{"compound": "alpha-germanium", "system": "defect pair of an O interstitial defect and a F interstitial defect, at the measured lattice, charge +1, Cs symmetry, local vibrational mode: the highest of 4, an asymmetric Ge-O-Ge stretch", "method": "GGA-PBEsol", "harmonic wavenumber (64-site cell, one k-point) [cm-1]": 703}
{"compound": "gas-phase reaction of Pt(CH3)2 with H2S giving the oxidative-addition product PtH(CH3)2(SH)", "method": "ωB97M-V//ωB97X-D3(BJ)", "Eckart tunneling factor at the highest transition state (100 °C)": 1, "Eckart tunneling factor at the highest transition state (200 °C)": 1, "Eckart tunneling factor at the highest transition state (300 °C)": 1, "Eckart tunneling factor at the highest transition state (400 °C)": 1}
{"compound": "B transport along the (11-24)/[1-100] symmetric tilt grain boundary in hexagonal close-packed Ru", "method": "r²SCAN", "remark": "this method missed its lab check", "energy of the substitutional B above the most stable state of B there [eV]": 1.49, "energy of the interstitial B above the most stable state of B there [eV]": 0.00}
{"compound": "the aqueous cleavage of the Si-O bond of SiF3-OSiH3 (a cluster model of SiO2) by H3PO4", "system": "2 further explicit waters, etchant at 1 mol/L, associative path", "method": "PBE0-D3(BJ)/SMD//B3LYP-D4", "remark": "this method missed its lab check", "Gibbs energy of the fourth intermediate relative to the separated reactants (adduct, 25 °C) [kJ/mol]": 42.4, "Gibbs energy of the fifth transition state relative to the separated reactants (Si-O breaks, 25 °C) [kJ/mol]": 53.8, "Gibbs energy of the product complex relative to the separated reactants (25 °C) [kJ/mol]": 31.7}
{"compound": "4H-silicon carbide", "space_group": "P63mc", "system": "defect pair of Sc incorporated on the Si sublattice and O incorporated on the C sublattice, hexagonal C site plus cubic (k) Si site, M(q = 0) = 1 μ_B, M(q = -1) = 0 μ_B", "method": "r2SCAN + one-dimensional multiphonon theory with HSE06 coupling", "remark": "such values missed their lab check badly, and real capture can be far faster", "direct multiphonon capture cross-section at 300 K (electron capture at charge 0) [cm²]": 5e-15}
{"compound": "vanadium mononitride (VN)", "space_group": "P-6m2", "system": "Au incorporated on the vanadium sublattice", "method": "optB86b-vdW on r2SCAN geometries", "remark": "not checked against measurements", "solution energy (against bulk Au and bulk V) [eV]": 7.47}
{"compound": "SiH4(ad) → SiH3(ad) + H(ad) on Co/Si-terminated CoSi(100) precovered with CH2CHCH2 at 3.4 × 10¹⁴ cm⁻²", "system": "slab cell with a surface area of 1.17 nm²", "method": "rev-vdW-DF2", "remark": "this method missed its lab check on clean surfaces' barriers; the layer rearranges into a higher form than its reference, and a lower one may exist; the clean surface's value is doubtful", "energy of the transition state less that on the clean surface, both relative to the gas [eV]": 0.35}
{"compound": "single Pt atom on a free-standing 1H-MoS2 sheet one layer thick, with one S vacancy on its upper face, stretched 6% biaxially", "method": "RPBE on r2SCAN+rVV10 geometries", "remark": "the same calculation in r2SCAN+rVV10 missed its lab check", "energy relative to an adatom on the pristine sheet (at its deepest site) [eV]": -2.85, "energy relative to an adatom on the pristine sheet (at the transition state for passing through) [eV]": -0.35}
{"compound": "iron disilicide (FeSi2)", "space_group": "P4/mmm", "system": "Si randomly substituted for Fe, defect concentration 19% on the Fe sublattice, 6.2 per 100 sites overall, FM starting configuration, frozen lattice, orientationally averaged", "method": "LDA + Kubo-Greenwood on PBEsol geometries", "remark": "the true value may be far higher, owing to localization; the host has few or slow carriers, so it may be off severalfold; a cell changed shape, which a film might not allow", "residual resistivity of one spin channel alone (spin parallel to the starting moments) [μΩ cm]": 520, "residual resistivity of one spin channel alone (spin antiparallel to the starting moments) [μΩ cm]": 560}
{"compound": "SiH2I2* → SiHI2* + H* on Cl-precovered, Si-terminated tetragonal MoSi2(112) (8.1 Cl/nm²)", "system": "slab cell with a surface area of 1.24 nm²", "method": "harmonic transition-state theory on RPBE//rev-vdW-DF2", "remark": "the layer has a lower arrangement that the search missed; the surface itself rearranges; the layer rearranges into a higher form than its reference, and a lower one may exist; may include a further rebuilding of the surface", "log10 of the reaction probability per collision from the gas (300 °C, if the layer doesn't block it)": -34.2}
{"compound": "H* on Al/Ni-terminated NiAl(110) bearing 12.8 H* per nm²", "system": "slab cell with a surface area of 0.94 nm²", "method": "rev-vdW-DF2", "shortest bond from adsorbate H to surface Ni [Å]": 1.59, "shortest bond from adsorbate H to surface Al [Å]": 1.96}
{"compound": "hafnia (HfO2)", "space_group": "Pca21", "system": "defect pair of a H interstitial defect and Y incorporated on the Hf sublattice, charge +1, spin 1/2, about C1 symmetry, nucleus: O with 2 Hf at 2.10 to 2.15 Å, 1 O at 2.36 Å and 1 Y at 2.39 Å, with the most spin", "method": "HSE", "remark": "the electron may be partly the host's own", "net p spin on the atom (in its PAW sphere) [electrons]": 0.532}
{"compound": "cubic indium(III) oxide", "system": "defect pair of an In monovacancy and F incorporated on the O sublattice, In sublattice position coordinated by 6 O atoms, mean separation 2.19 Å, total spin magnetization 1 μB (charge state +1), 0 μB (charge state 0)", "method": "DD-r2SCAN", "remark": "one charge is never the lowest (negative U); such values missed their lab check", "vertical photoionization energy (electron release from charge 0) [eV]": 2.68}
{"compound": "amorphous Ga-Zn mixed oxide with a molar Ga-to-Zn ratio of 2:1", "system": "O atom (bonded to 2 Ga and 1 Zn; 2.94 Å from the defect) at an O vacancy (charge 0; the missing O was bonded to 2 Ga and 1 Zn; nearest metals Ga at 1.4 Å, Ga at 1.5 Å, Zn at 2.1 Å, Zn at 3.1 Å and Ga at 3.1 Å)", "method": "LAK on r2SCAN geometries", "remark": "such values missed their lab check; a learned potential made the glass", "quadrupole coupling C_Q of ¹⁷O [MHz]": 4.06}
{"compound": "NH3* + O* → NH2* + OH* at the Si-terminated (021) facet of ZrSi2, Miller indices referred to axes c < a < b", "method": "RPBE//rev-vdW-DF2", "remark": "not checked against measurements", "reaction energy (each species adsorbed separately) [eV]": -0.45}
{"compound": "amorphous In-Ga oxide (In:Ga = 2:1)", "system": "O atom (bonded to 3 In at 2.03 to 2.10 Å), defect-free, quenched sample 4", "method": "LAK on r2SCAN geometries", "remark": "such values missed their lab check; a learned potential made the glass", "quadrupole coupling C_Q of ¹⁷O [MHz]": 4.63}
{"compound": "tantalum monocarbide (TaC)", "space_group": "Fm-3m", "system": "Sc incorporated on the Ta sublattice", "method": "optB86b-vdW on r2SCAN geometries", "remark": "not checked against measurements", "solution energy (against bulk Sc and bulk Ta) [eV]": -1.13}
{"compound": "the gas-phase oxidative addition Ru(CH3)Cp(CO) + CH3OH → RuH(CH3O)(CH3)Cp(CO)", "method": "ωB97M-V//ωB97X-D3(BJ)", "Eckart tunneling factor at the highest transition state (100 °C)": 1.9, "Eckart tunneling factor at the highest transition state (200 °C)": 1.5, "Eckart tunneling factor at the highest transition state (300 °C)": 1.3, "Eckart tunneling factor at the highest transition state (400 °C)": 1.2}
{"compound": "RuCp2 adsorbed on bare θ-TaN(0001), ending in Ta", "system": "coverage 1.12 × 10¹⁴ cm⁻², molecular state", "method": "r2SCAN+rVV10", "remark": "the program warned about an electronic state; partly dissociated, with a bond stretched by over 18%; the surface is metastable, as it has a lower form", "shortest bond from adsorbate H to surface Ta [Å]": 2.24, "largest change in Ru-C bond length on adsorption [Å]": 2.373, "largest change in C-C bond length on adsorption [Å]": 0.141, "largest change in C-H bond length on adsorption [Å]": 0.042}
{"compound": "wurtzite ZnO", "space_group": "P63mc", "system": "Ag on Zn's site next to N on O's site, in its lowest form at each charge", "method": "DD-r2SCAN", "remark": "not checked against measurements", "transition level above valence band (0/-1) [eV]": 1.69, "pressure coefficient of the transition level's height above the valence band (0/-1) [meV/GPa]": -1, "pressure coefficient of the transition level's depth below the conduction band (0/-1) [meV/GPa]": 17}
{"compound": "thermal atomic layer deposition of NiSi on the Ni/Si-terminated NiSi(111) surface with sequential pulses of allyl(cyclopentadienyl)nickel and SiH3N(CH3)2", "system": "doses: 10 Pa for 2 s then 100 Pa for 10 s, with 5 s purges", "method": "a mean-field microkinetic model on rev-vdW-DF2 (worse than guessing on published processes)", "remark": "this model missed its lab check; the model has no sink for the precursor's carbon, so any that stays limits growth; no growth of NiSi, with solid C favoured; that may be false, as this functional puts deposition too far uphill", "net Ni growth per cycle (200 °C) [atoms/nm²]": 0.0081, "net Si growth per cycle (200 °C) [atoms/nm²]": 0.016, "net Ni growth per cycle (300 °C) [atoms/nm²]": 0.0073, "net Si growth per cycle (300 °C) [atoms/nm²]": 0.015}
{"compound": "amorphous In-Zn oxide (In:Zn = 5:1)", "system": "O atom (bonded to 4 In; 3.47 Å from the defect) at an O vacancy with one H 2.1 Å away (charge -1; as H on metal; the missing O was bonded to 3 In; the metals nearest to the vacant site are In at 1.7 Å, In at 1.8 Å, In at 2.2 Å, In at 3.6 Å and In at 3.9 Å)", "method": "r²SCAN", "remark": "not checked against measurements; a learned potential made the glass; the structure isn't a minimum in HSE06; metals trap two of the electrons, and in HSE06 such forms are almost never as stable as charge +1; without the cell's charged background, about 0.2 eV higher per unit of positive charge; with the core hole its sign may differ", "initial-state O 1s binding-energy shift (relative to its element's mean in the defect-free film) [eV]": 0.09, "initial-state O 1s binding-energy shift (relative to the same atom without the defect) [eV]": -0.16}
{"compound": "OH/Si-terminated NbSi2(10-12) with an O precoverage of 13.7 nm⁻²", "system": "slab cell with a surface area of 1.53 nm²", "method": "r2SCAN+rVV10//rev-vdW-DF2", "remark": "the same calculation in rev-vdW-DF2 missed its lab check on clean surfaces; the surface itself rearranges; the layer has a lower arrangement that the search missed; may include a further rebuilding of the surface", "formation energy (against H2O(g) and H2(g)) [eV]": -2.86}
{"compound": "orthorhombic (Pca2_1) ZrO2(001) ferroelectric capacitor with Ti-terminated TiN(111) electrodes at zero bias", "system": "8 cation planes thick, rock-salt TiN strained to fit the film, abrupt single-domain model, polarization counted from cubic fluorite, with 1 O removed for each outermost cation at its top interface, at the bottom electrode", "method": "r2SCAN+rVV10", "remark": "this method missed its lab check; a band edge is near the Fermi level in r2SCAN+rVV10, so carriers may spill into the film; includes any change in the interface's bonding", "effective screening length [Å]": 0.062}
{"compound": "the first intermediate in the aqueous cleavage of the Ge-N bond of GeF3-NHGe(OH)3 (a cluster model of the oxidised surface of a nitride of Ge) by H2O2 (keeping its O-O bond)", "system": "3 further explicit waters, etchant at 1 mol/L, associative path; at this point: adduct", "method": "B3LYP-D4/C-PCM", "Ge-N distance (bond to the leaving group) [Å]": 1.816, "Ge-O distance (new bond) [Å]": 1.943, "angle between the new bond and the bond to the leaving group [degrees]": 98}
{"compound": "rutile stannic oxide", "system": "Be incorporated on the Sn sublattice, q = -2, Be relaxed off-site, no electron–phonon scattering, defect density 1e20 cm⁻³, isotropic average", "method": "PBEsol (partly with r2SCAN force constants) + T-matrix and Boltzmann transport", "remark": "the same calculation in r2SCAN missed its lab check on dopants that give free carriers; the defect's scattering is probably a little low", "reduction of the lattice thermal conductivity at 300 K [%]": 42, "added thermal resistivity at 300 K [m K/kW]": 19}
{"compound": "isolated-molecule (gas-phase) reaction Ta(N(CH3)2)5 + N2H4 → Ta(N(CH3)2)4(NH2NH) + HN(CH3)2", "method": "PW6B95-D3(BJ)//ωB97X-D3(BJ)", "remark": "the same calculation in ωB97M-V missed its lab check on transition metals' reaction enthalpies", "reaction enthalpy at 298 K [kJ/mol]": -16.5}
{"compound": "amorphous multicomponent oxide with In, Ga and Zn cations in a mole ratio of 1:2:1", "system": "O atom (bonded to 2 Ga and 1 Zn; 3.37 Å from the defect) at an O vacancy holding two H (charge 0; as two H on metals; the missing O was bonded to 2 Ga and 1 Zn; nearest metals Ga at 1.7 Å, Zn at 2.6 Å, Ga at 2.6 Å, Ga at 3.1 Å and Ga at 3.1 Å)", "method": "r²SCAN", "remark": "not checked against measurements; a learned potential made the glass; includes a lasting rearrangement of the glass; with the core hole its sign may differ", "initial-state O 1s binding-energy shift (relative to its element's mean in the defect-free film) [eV]": 0.05, "initial-state O 1s binding-energy shift (relative to the same atom without the defect) [eV]": 0.17}
{"compound": "HZO (HfZrO4)", "space_group": "Pc", "system": "defect pair of Al incorporated on the Zr sublattice and Al incorporated on the Zr sublattice, polar orthorhombic phase, Hf and Zr in alternate (001) planes, charge -1, spin 1/2, about C1 symmetry, nucleus: O with 1 Al at 1.86 Å, 1 Hf at 2.14 Å and 1 Zr at 2.29 Å, 2.85 Å from the atom with the most spin", "method": "r2SCAN on HSE06 geometries", "remark": "this charge is never the stable one; in a test radical the isotropic part was over 25% off the all-electron value", "isotropic ¹⁷O hyperfine coupling a [MHz]": -8.61, "axial ¹⁷O hyperfine coupling b (A∥ = a + 2b) [MHz]": -7.34}
{"compound": "amorphous multicomponent oxide with In, Ga and Zn cations in a mole ratio of 1:3:6", "system": "O atom (bonded to 1 In, 2 Ga and 1 Zn; 3.05 Å from the defect) at interstitial H (charge +1; as a hydroxyl; nearest metals Zn at 2.3 Å, Zn at 2.4 Å, Zn at 2.5 Å, Zn at 2.6 Å and In at 2.8 Å)", "method": "LAK on r2SCAN geometries", "remark": "such values missed their lab check; a learned potential made the glass; includes a lasting rearrangement of the glass", "quadrupole coupling C_Q of ¹⁷O [MHz]": -2.45}
{"compound": "amorphous In-Ga-Zn oxide (In:Ga:Zn = 5:1:3)", "system": "O atom (bonded to 1 In, 1 Ga and 1 Zn at 1.83 to 2.13 Å), defect-free, quenched sample 5", "method": "r2SCAN with semicore states", "remark": "such values missed their lab check; a learned potential made the glass", "quadrupole coupling C_Q of ¹⁷O [MHz]": 4.35}
{"compound": "surface IrCl(CO)3 splitting into IrCl(CO)2 and CO, all adsorbed, on Al/Ir-terminated IrAl(110) precovered with 5.9 Cl per nm²", "system": "slab cell with a surface area of 1.02 nm²", "method": "RPBE//rev-vdW-DF2", "remark": "the surface itself rearranges; the layer rearranges into a higher form than its reference, and a lower one may exist; further bonds break past the saddle", "energy of the transition state relative to the gas-phase reactant [eV]": 0.52, "energy of the transition state less that on the clean surface, both relative to the gas [eV]": 1.95}